First-principles data

Within HSE06, BaWO3(SeO3) (space group No. 14) is found to have a theoretical direct band gap of 5.17 eV, a theoretical Eg (with SOC) of 4.97 eV and a theoretical direct gap Eg,dir with spin-orbit coupling included of 5.11 eV.
Li2V(CO3)(PO4) (space group No. 4) was studied in r²SCAN+U, where its nearest-neighbour C–O distance equals 1.25 angstrom, its nearest-neighbour P–O distance equals 1.52 angstrom, its nearest-neighbour Li–O distance equals 1.89 angstrom and its nearest-neighbour V–O distance equals 1.94 angstrom.
Within HSE06, NaPbVO4 (space group No. 11) is found to have a theoretical direct band gap of 4.92 eV, a theoretical Eg (with SOC) of 4.37 eV and a theoretical direct gap Eg,dir with spin-orbit coupling included of 4.72 eV.
Within r²SCAN+U, K2U(BO3)2 (space group No. 166) is found to have an ab-plane hole mass of 6.6 m0.
Within r2SCAN, TaFe4Ag (space group No. 216) is found to have a volume of 13.4 Å3/atom.
MgPdF6 (space group No. 163) was studied in r2SCAN, where its Pugh's ratio B/G equals 1.46, its longitudinal sound velocity equals 4.68 km/s, its transverse wave speed cT equals 2.80 km/s, its vm equals 3.10 km/s, its Debye temperature (ΘD) equals 406 K and its minimum phonon thermal conductivity equals 1.1 W/m·K.
antiperovskite manganese copper nitride (space group No. 221) was studied in r2SCAN, where its compression modulus equals 132 GPa.
Within r²SCAN+rVV10 shifted to the HSE06 gap, Ba3Te2S (space group No. 71) is found to have a long-wavelength refractive index of 2.27, a high-frequency dielectric constant of 5.17, a refractive index n (λ = 589 nm) of 2.46, a zero-frequency electronic birefringence Δn(0) of 0.011, a Δn at 589 nm of 0.015 and a direct absorption onset at α = 1 μm⁻¹ of 2.68 eV.
Within r2SCAN, Fe3Al2Si4 (space group No. 63) is found to have an interband contribution to ε2 at 0.5 eV of 11, an interband contribution to ε2 at 0.75 eV of 7.3, an interband contribution to ε2 at 1 eV of 7.4, an interband contribution to ε2 at 1.25 eV of 8.0, an interband contribution to ε2 at 1.5 eV of 12 and an interband contribution to ε2 at 2 eV of 13.
PbPa2NpO8 (space group No. 119) was studied in r2SCAN, where its nearest-neighbour Pa–O distance equals 2.31 angstrom, its nearest-neighbour Np–O distance equals 2.36 angstrom and its nearest-neighbour Pb–O distance equals 2.51 angstrom.
La16Mg3Ni4Al (space group No. 160) was studied in r2SCAN, where its theoretical electronic band gap equals 0.00 eV.
AuAs2 (space group No. 15) was studied in r2SCAN, where its average QTAIM atomic volume of Au equals 23.3 Å^3 and its average QTAIM atomic volume of As equals 21.1 Å^3.
Lu4Hf3O12 (space group No. 2) was studied in r2SCAN, where its average QTAIM atomic volume of Lu equals 11.7 Å^3, its average QTAIM atomic volume of Hf equals 10.2 Å^3 and its average QTAIM atomic volume of O equals 13.5 Å^3.
BaCaTaN3 (space group No. 63) was studied in HSE06, where its theoretical direct band gap equals 3.02 eV, its theoretical Eg (with SOC) equals 2.96 eV and its theoretical direct gap Eg,dir with spin-orbit coupling included equals 3.01 eV.
C12H8O4Pb (space group No. 15) was studied in r²SCAN+rVV10, where its C44 equals 6.4 GPa, its C55 equals 11.4 GPa, its C66 equals 18.2 GPa, its C15 equals 12.2 GPa, its C25 equals 8.0 GPa and its C35 equals -4.3 GPa.
Ba2Ca2Zn (space group No. 139) was studied in r2SCAN, where its unscreened Drude ħω_p equals 2.90 eV, its minimum principal-axis bare plasma energy ħω_p,min equals 1.99 eV, its lowest plasmon frequency equals 7.81 eV, its negative of the ratio of the real to the imaginary part of the permittivity at 633 nm equals 1.1, its total solar absorptance of an opaque surface equals 38 % and its luminous transmittance of a 10 nm thick film equals 55 %.